First-principles data

RPBE//rev-vdW-DF2 run on elementary step RuOF4* + Si* ⟶ RuOF3* + SiF* on Si-precovered Ru(0001) at 11.8 Si per nm², periodic surface cell of 1.02 square nanometres (remark: the surface itself rearranges; an adsorbed state may be short-lived; it may split as it lands; the layer has a lower arrangement that the search missed; the barrier may be too high, as the path starts above the reactants' lowest state; the layer rearranges into a higher form than its reference, and a lower one may exist; only an estimate, as no saddle converged) finished: activation barrier from reactants adsorbed at infinite separation = 1.85 eV
r²SCAN run on B3-type AlN with cation-site occupancies of 8.33% B and 8.33% Y, σ = 0, single SQS configuration, Al40B4Y4N48 (remark: not checked against measurements) finished: unit-cell parameter a = 4.385 angstrom
G0W0@ωB97X-D3(BJ)//ωB97X-D3(BJ) run on gaseous Al(OMe), name: methoxoaluminium finished: ionization energy of occupied level 1, counted from the highest, degenerate levels grouped = 8.9 eV
PBEsol on r2SCAN geometries run on nickel disilicide (Fm-3m, cubic), Be diffusion by exchange with a vacancy, on the Si sublattice, in a pair with one Si vacancy (remark: not checked against measurements; an upper bound; activation energies built on it missed their lab check) finished: Em (3D) = 1.41 eV, energy of the highest solute–vacancy exchange transition state above the lowest-energy solute–vacancy pair = 1.34 eV